Simulation summary

Compound  Symmetry  Case  Theory  Remark  Formation energy E_f [eV]
MgZn7S7Te  P1  neutral Zn vacancy (site 6 of 7), 32-atom cell, from the pure elements  MS0  doubtful: it includes the strain energy of another functional's geometry  3.70
Pd3Ni5Ge4  Pm  neutral C interstitial defect (C_i), 24-atom supercell, referenced to the pure elements  DFT-PBEsol  -  2.33